Computed values

rutile (titanium(IV) oxide), Ti-site Co (CoTi), total spin moment of 3 μB in the +2 charge state and 2 μB in the +1 charge state | HISS + one-dimensional multiphonon theory with HSE06 coupling (remark: the same atoms are lower as another defect; one charge is never the lowest (negative U); depends on the cell's size; the host also self-traps holes; from an extrapolated curve; such values missed their lab check badly, and real capture can be far faster) | direct MPE hole capture cross section at room temperature (initial charge +1) 3.6e-15 cm²
rhombohedral LaAlO3 (R-3c), vacancy of La, net spin 2 μB at charge -1 and 1 μB at charge -2 | DD-r2SCAN + one-dimensional multiphonon theory with HSE06 coupling (remark: from an extrapolated curve; near or past the s-wave limit, so it only shows fast capture; such values missed their lab check badly, and real capture can be far faster) | direct MPE hole capture cross section at room temperature (initial charge -2) 2.3e-13 cm²
ordered Hf0.5Zr0.5O2 (Pc), interstitial N (N_i), overall spin moment 0 μB when the defect charge is +3, 1 μB when it is +2, metastable arrangement when it is +2 | DD-r2SCAN + one-dimensional multiphonon theory with HSE06 coupling (remark: the carrier changes its orbital on the way; one vibration describes it poorly; from an extrapolated curve; near or past the s-wave limit, so it only shows fast capture; such values missed their lab check badly, and real capture can be far faster) | direct multiphonon-emission cross section for conduction-band electron capture at room temperature, q = +3 2.4e-12 cm²
α-quartz silicon(IV) oxide (P3221), Si-site Zr next to interstitial H (Zr_Si–H_i), overall spin moment 1 μB when the defect charge is 0, 0 μB when it is -1, metastable arrangement when it is 0 | HISS + one-dimensional multiphonon theory with HSE06 coupling (remark: one charge is never the lowest (negative U); the carrier moves to other atoms on the way, and a lower barrier may exist; one vibration describes it poorly; other routes probably dominate; depends on where the coupling is taken; such values missed their lab check badly, and real capture can be far faster) | direct MPE hole capture cross section at room temperature (initial charge -1) 1.4e-20 cm²
wurtzite aluminium nitride, Al-site Si next to an Al vacancy (SiAl–VAl), total spin moment of 3 μB in the +1 charge state and 2 μB in the 0 charge state | HISS + one-dimensional multiphonon theory with HSE06 coupling (remark: the spin is unsure; from an extrapolated curve; such values missed their lab check badly, and real capture can be far faster) | direct MPE hole capture cross section at room temperature (initial charge 0) 5.8e-18 cm²
indium gallium zinc oxide (P2/m), Zn-site Li next to O-site N (LiZn–NO), ordered cation arrangement, O site bonded to 2 Ga and 2 Zn at 2.03 Å on average, net magnetization 1 μB (q = +1), 0 μB (q = 0) | r2SCAN + one-dimensional multiphonon theory with HSE06 coupling (remark: one charge is never the lowest (negative U); the spin is unsure; other routes probably dominate; such values missed their lab check badly, and real capture can be far faster) | direct multiphonon-emission cross section for conduction-band electron capture at room temperature, q = +1 1.4e-15 cm²
cubic gallium monophosphide, Ga-site Mn (MnGa), total spin moment of 4 μB in the 0 charge state and 5 μB in the -1 charge state | HSE06 + one-dimensional multiphonon theory (remark: from an extrapolated curve; other routes probably dominate; such values missed their lab check badly, and real capture can be far faster) | direct MPE hole capture cross section at room temperature (initial charge -1) 2.7e-14 cm² | direct MPE hole capture cross section at 150 K (initial charge -1) 2e-14 cm² | direct MPE hole capture cross section at 450 K (initial charge -1) 3.7e-14 cm² | direct multiphonon hole capture coefficient at room temperature for the defect in charge state -1 3.9e-07 cm³/s | thermal activation energy of σp near 300 K, hole capture by the defect in charge state -1 0.02 eV
bixbyite In2O3 (Ia-3), Sn on In's site next to a vacancy of O, on the In site with 6 O neighbours at a mean 2.19 Å, net spin 1 μB at charge +2 and 0 μB at charge +1 | r2SCAN + one-dimensional multiphonon theory with HSE06 coupling (remark: one charge is never the lowest (negative U); the pair isn't bound at some charges; the host also self-traps holes; other routes probably dominate; the repulsion is overstated; such values missed their lab check badly, and real capture can be far faster) | direct MPE hole capture cross section at room temperature (initial charge +1) 2.3e-24 cm²